{"compound": "In2Rh4NiMg", "space_group": "P4/mmm, No. 123", "method": "r2SCAN meta-GGA", "In 5p electron count per atom (filled states)": 2.3, "occupied In 5p band centre relative to EF [eV]": -3.53}
{"compound": "Mg8In5Sn", "space_group": "I-4", "method": "r2SCAN meta-GGA", "shortest Mg–In distance [Å]": 2.86, "shortest Mg–Sn distance [Å]": 2.89}